Calculated properties

compound & symmetry & theory & calculated energy gap [eV] \\
\hline
C13H17FO2 & C2, monoclinic & HSE06 hybrid DFT & 5.26 \\